DFT results

trigonal C3 Ge4 Sn1 [P3m1]; DFT-PBE; formation energy per atom: 0.7 eV per atom
In3P2Sb [P3m1]; DFT-r2SCAN; formation energy per atom: -0.3 eV per atom